DFT results

Compound; Symmetry; Case; Theory; Remark; Total magnetic moment per cell [μ_B]; Maximum local spin moment [μ_B]
ilmenite-type lithium metaarsenate; R-3; chlorine atom occupying an oxygen lattice site, 1 in 24; DFT (LDA); -; 1; 0.257
B-tantalum(V) oxide; -; nitrogen atom occupying an oxygen lattice site (site 1 of 3), 5% N; DFT (PBEsol); -; 1; 0.458
Mg3CdZn2O6; P3m1; neutral zinc vacancy (site 2 of 2), 36-atom cell; DFT (PBE); doubtful: the moment doesn't fit the electron count, so bands are partly filled on this k-mesh; 1.509; 0.276
ScInAl2O6; R3; tungsten atom occupying a scandium lattice site, 1 in 4; AM05; -; 2.926; 1.301
CaY2Te2Se2; P2/m; arsenic atom occupying a selenium lattice site, 1 in 8; DFT (PBE); -; 1; 0.631
RbLaS2; R-3m; neutral sulfur vacancy, under -2% of biaxial strain in the (0001) plane, 28-atom cell; DFT (PBE); doubtful: the moment doesn't fit the electron count, so bands are partly filled on this k-mesh; 0.748; 0.042
K2MnF4; I4/mmm; neutral H interstitial, 28-atom cell; WC; -; 1; 4.516
cobalt blue (CoAl2O4); -; neutral aluminum-on-cobalt antisite, 56-atom cell; WC; doubtful: the moment doesn't fit the electron count, so bands are partly filled on this k-mesh; 2.993; 2.490
ZrSn3S8; R-3m; Sb substituting for S (next to 2 Sn and 1 Zr), 3.12% Sb; DFT (PBE); doubtful; 0.495; 0.130
In3P2Sb; P3m1; tin atom occupying an antimony lattice site, 1 in 4; DFT (LDA); doubtful: the moment doesn't fit the electron count, so bands are partly filled on this k-mesh; 0.665; 0.213
wurtzite H4NF; -; carbon atom occupying a nitrogen lattice site, 1 in 6; DFT (PBEsol); -; 1; 0.153
Sr2HfSnO6; C2/m; fluorine atom occupying an oxygen lattice site (3-fold site), 4.17% F; DFT (LDA); doubtful; 0.107; 0.014